{"formula": "OH on O-precovered Ir(211) (9.1 O/nm²)", "case": "cell cross-section 1.09 nm^2", "xc": "rev-vdW-DF2", "remark": "the layer rearranges into a higher form than its reference, and a lower one may exist; the layer has a lower arrangement that the search missed; the search may have missed a lower arrangement of the layer", "shortest O–Ir bond length between adsorbate and surface [Å]": 2.07, "length of the O–H bond in the adsorbed state [Å]": 0.98}